DFT results

formula, space group, system, method, remark, formation enthalpy [eV], experiment
TiHfCN, R3m, "neutral C_N center, supercell size: 28 atoms, reference: pure elements", PET-MAD-S 1.6 (machine-learned potential), -, 1.8, -
W4S5Te3, Pm, "neutral S-on-W antisite (site 2 of 4), 24-atom cell, from the pure elements", SevenNet-0+D3(BJ) (machine-learned potential), -, 4.2, -
CsCl-type TiRu, -, "neutral Ti_Ru center, ruthenium-rich, 32 atoms/cell", revTPSS, doubtful: it includes the strain energy of another functional's geometry, 3.3, -
FePtNi6, Fm-3m, "neutral V_Pt center, supercell size: 32 atoms, reference: pure elements", SevenNet-0 (machine-learned potential), -, 1.5, -
A15 Ta3Ge, Pm-3n, "neutral Ge-on-Ta antisite, 32-atom cell, Ta-rich", r2SCAN, -, 1.0, -
HfZr5N6, C2/m, "neutral V_Zr center (site 2 of 3), supercell size: 24 atoms, reference: pure elements", PET-OMat-S (machine-learned potential), -, 2.7, -
InGaPAs, Pmm2, "neutral V_As center, supercell size: 32 atoms, reference: pure elements", MACE-MPA-0 (machine-learned potential), -, 2.0, -
CsCl-type MnPd, -, "neutral V_Mn center, manganese-rich, 32 atoms/cell", PET-OMat-S (machine-learned potential), -, 0.9, -
CaGaGe, P63/mmc, "neutral V_Ca center (next to 6 Ge), supercell size: 36 atoms, reference: pure elements", PET-OMAD-S (machine-learned potential), -, 2.7, -
WMoTe4, P-6m2, "neutral W vacancy, 24-atom cell, from the pure elements", rev-vdW-DF2, -, 2.4, -
B6P5N, Cm, "neutral P vacancy (site 3 of 3), 36-atom cell, from the pure elements", PBEsol, -, 4.9, -
Au, Fm-3m, "neutral Au vacancy, 27-atom cell, from the pure elements", SevenNet-0 (machine-learned potential), -, 0.3, Au (Fm-3m): vacancy formation energy 0.97 eV